First-principles data

According to HISS, F on S's site in 2H-MoS2 in P63/mmc (net spin 0 μB at charge +1 and 1 μB at charge 0) (remark: such values missed their lab check) has an Eem for electron capture at q = +1 (vertical, if radiative) of 0.57 eV, a vertical optical ionization energy, electron to the conduction band, initial charge state 0 of 1.31 eV and a Franck-Condon photoionization energy for hole release from charge +1 of 0.75 eV.
According to HSE06, a Ga vacancy near the interface of SiO2 on the polar faces of GaN (3.3 Å into the GaN from interface 1, the Ga face, (0001), of GaN against SiO2, at a site bonded to 4 N) (remark: one site in one model; this method missed its lab check) has an isotropic N-14 hyperfine coupling constant of the atom with the largest spin density, charge state 0 of 10.6 MHz.
At the r2SCAN level, Si on As's site next to interstitial Li in zinc-blende GaAs in F-43m (charge 0, atom: Si with 4 Ga at 2.38 to 2.42 Å and 1 Li at 2.46 Å, part of the defect) shows a Si Bader charge q (ground state) of -0.31 e.
At the PBEsol on rescaled r²SCAN geometries level, an unsupported 1.78-nm-thick nanosheet with (10-11) faces, made of Ti in P63/mmc (16 atomic layers, both surfaces Ti-terminated and cleaved 0.37 Å above the next layer, T = 300 K, transport along [11-2-3]) (remark: not checked against measurements; functionals differ widely on its moments) shows a ballistic conductance per unit width for a Fermi level shift of -0.2 eV of 8.55 G₀/nm, a ballistic conductance per unit width for a Fermi level shift of -0.1 eV of 8.51 G₀/nm, a ballistic conductance per unit width for a Fermi level shift of +0.1 eV of 9.28 G₀/nm and a ballistic conductance per unit width for a Fermi level shift of +0.2 eV of 9.30 G₀/nm.
At the HISS level, a Pt-on-Ga substitution in 3C-GaP (M_tot = 0 μ_B at q = -1, M_tot = 1 μ_B at q = -2) (remark: the spin is unsure) shows a generalized coordinate change ΔQ, charge states -1/-2 of 4.41 amu^½ Å and a maximum atomic displacement between charge states -1 and -2 of 0.21 angstrom.
At the rev-vdW-DF2 level, the reaction Zr(MeCp)* → Zr* + (MeCp)* on Al-terminated D023-ZrAl3(110) (remark: this method missed its lab check) shows a transition-state energy relative to the adsorbed reactant of 2.31 eV.
According to r²SCAN+rVV10//rev-vdW-DF2, the reaction Al(N(CH3)2)(dmap)* → Al(N(CH3)2)* + dmap* on Al/Cu-terminated θ-CuAl2(101) (dmap: 1-dimethylamino-2-propoxide) (remark: this method puts whole depositions too far uphill) has a surface reaction energy ΔE, each adsorbate in its own cell of 0.45 eV.
According to DD-r²SCAN, a C-on-O substitution in rutile SnO2 (μ_tot(q = +5) = 1 μB, μ_tot(q = +4) = 0 μB, q = +4 in a metastable atomic configuration) (remark: it has rearranged away from the named sites; one charge is never the lowest (negative U); the same atoms are lower as another defect; an unsure charge correction) has a generalized coordinate change ΔQ, charge states +5/+4 of 4.43 amu^½ Å and a maximum atomic displacement between charge states +5 and +4 of 0.28 angstrom.
At the PBEsol on r²SCAN geometries level, Fe diffusion by exchange with a vacancy in Ti5Si3 in P63/mcm (occupying the Ti lattice site, associated with a missing Ti atom) (remark: the same calculation in r2SCAN missed its lab check; a lower path may be missing) shows a diffusion activation energy at constant vacancy concentration of 2.67 eV.
According to rev-vdW-DF2, SiH2OH* → SiH2* + OH* on Si-terminated Mo5Si3(110) (remark: this method missed its lab check) has a transition-state energy relative to the adsorbed reactant of 0.86 eV.
At the harmonic transition-state theory on optB88-vdW//rev-vdW-DF2 level, the reaction Rh(C2H4)2(acac)* → Rh(C2H4)2* + acac* on Rh(211) precovered with 7.9 NH per nm² (1.78 nm² cell, acac: acetylacetonate) (remark: the same calculation in rev-vdW-DF2 missed its lab check on clean surfaces' barriers; may be too fast, as any rise to the separated fragments isn't counted) shows a log10 of the forward rate constant in s⁻¹ at 200 °C of -6.4, a log10 of the forward rate constant in s⁻¹ at 300 °C of -3.0, a log10 of the forward rate constant in s⁻¹ at 400 °C of -0.7 and a base-10 logarithm of the reaction probability per incident gas molecule at 300 °C, if not blocked by the layer of -9.0.
According to transition-state theory on r²SCAN+rVV10, the reaction N-H* + N-ZnEt* → (N)2Zn* + C2H6 (later ligand exchange; following N-H* + ZnEt2 → N-ZnEt* + C2H6; the grafted Zn is bonded to one N and one NH2 of the surface) on (0001) face of β-Si3N4 bearing 6.0 NH2 and 6.0 NH per 100 Å² (1.50 nm² supercell) (remark: this method missed its lab check on barriers; a lower path may exist; may be largely strain) has a base-10 logarithm of the rate constant in s⁻¹ for crossing the activation barrier at 100 °C of -9.4, a base-10 logarithm of the rate constant in s⁻¹ for crossing the activation barrier at 200 °C of -4.7, a base-10 logarithm of the rate constant in s⁻¹ for crossing the activation barrier at 300 °C of -1.6 and a base-10 logarithm of the rate constant in s⁻¹ for crossing the activation barrier at 400 °C of 0.6.
According to r²SCAN on HSE06 geometries, a Mg-on-Ti substitution adjacent to an O monovacancy in rutile (TiO2) (charge -1, spin 1/2, about C1 symmetry, nucleus: Ti with 6 O at 1.92 to 2.00 Å, 3.58 Å from the atom with the most spin, mean of 2 alike) has a spin density integrated over the atom's Voronoi cell of 0.026 electrons.
At the PBE0-D3(BJ) on r²SCAN+rVV10 geometries level, the reaction In-O + H2S → In-SH + H-O of one molecule with one In-O bond in amorphous In2O3 (at one 2.1 Å bond picked as typical, with the attacked In bonded to 5 O, and the leaving O to 4 In at angles of 99°, 106° and 126° to the bond) (remark: barely checked against measurements; a learned potential made the glass; other bonds change too; probably about 0.2 eV too low, to judge by coupled cluster on molecules; the search is unsure in glasses with a metal) shows an activation energy relative to the molecule's lowest-energy state next to the bond of 0.18 eV.
According to RPBE, oxygen grain boundary diffusion in fcc iridium at the Σ9 (221)[1-10] symmetric tilt GB (remark: the same calculation in r2SCAN missed its lab check) has a [1-10] diffusion activation energy, migration plus any defect formation of 0.41 eV, a [11-4] diffusion activation energy, migration plus any defect formation of 2.03 eV, an activation energy difference relative to bulk diffusion, along the easiest direction of -2.22 eV and an activation energy in the easiest direction minus the bulk value, plus the segregation energy of -3.08 eV.
According to collision-limit rate theory on ωB97M-V//ωB97X-D3(BJ), the gas-phase reaction of GaF3 with (CH3)2NNH2 to form Ga(CH3N(CH3)NH)F2 by proton transfer and HF elimination (remark: this method missed its lab check on rates; no saddle was found, and the real rate may be far lower; the pair may be trapped as a complex) has a log10 rate constant (upper bound, cm3 molecule-1 s-1, 100 °C, high-P limit) of -13.9, a log10 rate constant (upper bound, cm3 molecule-1 s-1, 200 °C, high-P limit) of -13.2, a log10 rate constant (upper bound, cm3 molecule-1 s-1, 300 °C, high-P limit) of -12.7 and a log10 rate constant (upper bound, cm3 molecule-1 s-1, 400 °C, high-P limit) of -12.3.
At the HSE06 on r²SCAN+rVV10 geometries level, layered hexagonal (held flat) AlN with Mg on 25% of the cation sites and Zr on 25% of the cation sites, with the dopants filling whole columns along c (Al24Mg12Zr12N48 supercell, zero stress) (remark: this method missed its lab check) shows a calculated energy gap (counting any defect levels) of 2.67 eV.
According to HSE06 (relaxed in HSE06), interstitial H in amorphous In-Sn oxide (In:Sn = 5:1) (mean over sites) (remark: a learned potential made the glass; not checked against measurements; the RPA puts such levels lower in energy) has a thermodynamic transition level (+1/-1) below EC (only the hydride considered at q = -1) of -1.46 eV.
According to r2SCAN, a C-on-O substitution adjacent to a La-on-Zr substitution in ordered Hf0.5Zr0.5O2 in Pc (polar orthorhombic phase, alternating Hf/Zr (001) layers, charge state -1, O site coordinated by 2 Hf (2.13–2.25 Å) and 2 Zr (2.13–2.26 Å)) (remark: such values missed their lab check, which had only other elements) has a Hf 4f binding energy shift relative to defect-free bulk in the initial-state approximation (single atom 2.6 Å from the defect centre) of -0.84 eV, a Zr 3d binding energy shift relative to defect-free bulk in the initial-state approximation (single atom 2.6 Å from the defect centre) of -0.93 eV, a Hf 4f binding energy shift relative to defect-free bulk in the initial-state approximation (single atom 2.8 Å from the defect centre) of -0.34 eV and a Hf 4f binding energy shift relative to defect-free bulk in the initial-state approximation (single atom 4.9 Å from the defect centre) of 0.39 eV.
According to r²SCAN molecular dynamics, the recoil ejection of TiO2 from the surface of clean TiN(100) surface after addition of 5.6 O/nm² (single trajectory, E_recoil = 16.89 eV, TiO2 with its bridging ligands kicked collectively along the outward normal, 2 Ti–N + 2 O–Ti bonds to the surface, Ti depth 1.04 Å below the top atom, cell area 0.71 nm², 0 K) has a height gain of the TiO2 after 92.36 fs of 3.51 angstrom and a height gain of the TiO2 after 117.52 fs of 4.03 angstrom.
According to HISS, (V_O + N) near the interface of GaN(0001) with overlying Al2O3 (1.1 Å inside the a-Al2O3 layer, measured from interface 2 with the N-face (000-1) of GaN) (remark: one site in one model; shallow levels aren't counted) has an equilibrium charge state with EF = E_VBM of GaN of 1 e and a most stable defect charge when the Fermi energy is at the bottom of the GaN conduction band of -1 e.
At the LAK on r²SCAN+rVV10 geometries level, Re-substituted 2H-MoS2 (P63/mmc, 3.12% of Mo replaced, N_Re = 5.8×10²⁰ cm⁻³) (layered bulk, periodic dopants (q = 0), undoped r2SCAN+rVV10 cell, w/o SOC) (remark: not checked against measurements; the mass is rough, as the band is strongly mixed) shows a v_doped/v_undoped (band velocity at the Fermi surface, supercell folding corrected) of 0.98.
According to r²SCAN on r²SCAN+rVV10 geometries, an N atom (in C7H17HfN2O2; bonded to 2 C and Hf; one of 2 alike) of the adsorbed product of the step O-Hf(NEtMe)3* + HCOOH → O-Hf(NEtMe)2(O2CH)* + HNEtMe (earlier: Hf(NEtMe)4 binds at O-H and loses NEtMe as HNEtMe) on SiO2(101) (α-cristobalite, single SiOH: 4.9 nm⁻²) (adsorbed at a surface density of 0.61 × 10¹⁴ per cm²) (remark: the product may have lower forms) has a ground-state QTAIM charge of N of -1.26 e, a Bader charge on N in the core-hole state, including the charge of the hole of -1.18 e and a core-hole-induced increase in the adsorbate's Bader electron count (overestimates CT) of 0.12.
According to HSE06, Li-substituted polar orthorhombic HfO2 with Li on 6.25% of cation sites and 4.69% of the O sites vacant to compensate it (zero external stress, one Hf30Li2O61 SQS supercell, one domain, index 1 for the long axis and 3 for the polar axis, pointing along P relative to fluorite) (remark: not checked against measurements) has a stiffness coefficient C11 of 299 GPa, a stiffness coefficient C22 of 382 GPa, a stiffness coefficient C33 of 398 GPa, a stiffness coefficient C23 of 125 GPa, a stiffness coefficient C13 of 95 GPa and a stiffness coefficient C12 of 123 GPa.
At the PBEsol ΔSCF on r²SCAN+rVV10 geometries level, a surface Hf atom (bonded to 5 O and F, and to Cl of the adsorbate; 3.4 Å below the adsorbate-free surface's top heavy atom) beside intact adsorbed AlCl3 on amorphous HfO2 surface with F at an areal density of 6.7 atoms/nm² (adsorbed at a surface density of 0.84 × 10¹⁴ per cm²) (remark: its lab check passed, but had no case like this; one small patch, and a learned potential made the glass; the surface is metastable, as it has a lower form; less sure for a transition metal in a compound) shows a ΔBE(Hf 4f7/2) vs. the substrate peak of 0.56 eV.
According to PBEsol on HSE06 geometries, a P-on-C substitution adjacent to a P-on-Si substitution in 4H-SiC (4H polytype, charge +1, spin 1/2, on the hexagonal site of C and the quasi-cubic site of Si, about Cs symmetry, nucleus: C with 1 P at 1.79 Å and 3 Si at 1.90 to 1.93 Å, 1.79 Å from the atom with the most spin, mean of 2 alike) (remark: this charge is never the stable one) has a ¹³C isotropic hyperfine parameter a_iso of 19.8 MHz, a dipolar part of the ¹³C hyperfine interaction, (A∥ − A_iso)/2 of 1.74 MHz and a spin density integrated over the atom's Voronoi cell of 0.027 electrons.
According to PBEsol, the band of the antisymmetric deformation of CH3 bonded to Ru and Si (mixed with the antisymmetric deformation of CH3 bonded to Si; the higher in wavenumber of 2 such; 2 modes per cell) at the reacting site before the step SiMe3* → SiMe2* + Me* (earlier: SiMe3(NMe2) dissociates at its bond to NMe2) on bare Ru(0001) (1.0 nm² cell) (remark: not checked against measurements) has an infrared intensity per cell for polarization perpendicular to the surface of 2.9 km/mol.
At the transition-state theory with Eckart tunneling on PBE0-D3(BJ)//ωB97X-D3(BJ) level, the exchange reaction HfHF3(g) + SiH4(g) → HfH2F2(g) + SiH3F(g) (remark: not checked against measurements) shows a log10 of the high-pressure-limit rate constant (cm³ molecule⁻¹ s⁻¹) at 100 °C of -26.9, a log10 of the high-pressure-limit rate constant (cm³ molecule⁻¹ s⁻¹) at 200 °C of -24.0, a log10 of the high-pressure-limit rate constant (cm³ molecule⁻¹ s⁻¹) at 300 °C of -22.1 and a log10 of the high-pressure-limit rate constant (cm³ molecule⁻¹ s⁻¹) at 400 °C of -20.8.
According to HSE06, gallium- and scandium-doped Pca2_1 Hf0.5Zr0.5O2 with the two dopants on 3.12% and 3.12% of the cation sites respectively and 1.56% of the O sites vacant for charge compensation (σ = 0, single SQS configuration, Hf15Zr15GaScO63) (remark: not checked against measurements) has an a-axis lattice parameter of 5.247 angstrom, a unit-cell edge b of 5.039 angstrom and a c-axis length of 5.074 angstrom.
According to HSE06-D3(BJ)//r²SCAN+rVV10, the etch step F(g) → F (on the site's own Si), with the surface's Si-Si parted (the first reaction of F• near the Si-Ge dimer bond of (*GeF)(*Si)2SiF) on Si0.5Ge0.5(100)(2×1) with one F per dimer atom (site Si initially bonded to F (1.59 Å), Si (2.35 Å), Si (2.36 Å) and Ge (2.47 Å), 1.22 nm² cell) (remark: this method missed its lab check on barriers; a barrierless path may exist; a lower path may exist; another bond may react more easily; its electronic state is in doubt; one random arrangement of the alloy; semilocal DFT tends to lower or remove radicals' barriers; the etchant has already bound at the start; the saddle may be that of another motion) has an activation barrier from an intermediate of 0.45 eV and an apparent activation barrier relative to the separated reactants of -2.34 eV.
According to HSE06, V_Si near the Si2N2O/Si(001) interface (4-fold Si-coordinated site in Si, 9.0 Å away from interface 2, EF = EV(Si), μ from elemental Si) (remark: one site in one model; the defect moves or rebonds away from this site; not checked against measurements) has a formation energy of the -1 charge state of 4.72 eV and a formation energy of the -2 charge state of 5.65 eV.
At the r²SCAN ΔSCF on r²SCAN+rVV10 geometries level, a surface Zr atom (bonded to 6 O, and to O of the adsorbate; 1.1 Å below the adsorbate-free surface's top heavy atom) beside intact adsorbed SiMe3(OMe) on bare (-111) surface of monoclinic ZrO2 (adsorbed at a surface density of 0.75 × 10¹⁴ per cm²) (remark: its lab check passed, but had no case like this; its calibration, in a metal, may not carry over; at best metastable, as a reacted form is lower; less sure for a transition metal in a compound) shows a binding energy Eb of the zirconium 3d5/2 level with respect to the vacuum level of the surface without adsorbates (calibrated to one measured line) of 187.01 eV.